First-principles data

formula; space group; theory; remark; mixing energy relative to TaB2 and WB2 in the P6/mmm structure [meV/atom]
rhombohedral W2TaB6; R-3m; PET-OMAD-S (machine-learned potential); doubtful: the cell and its end members may not have kept one structure; -1.249
rhombohedral WTa2B6; R-3m; PBEsol; doubtful: the cell and its end members may not have kept one structure; 6.472